Computed values

HSE06 gives Sn2TaNbO7 [Cm, #8] ([001] axis strained uniaxially by +1%) a calculated Eg^dir of 2.780 eV.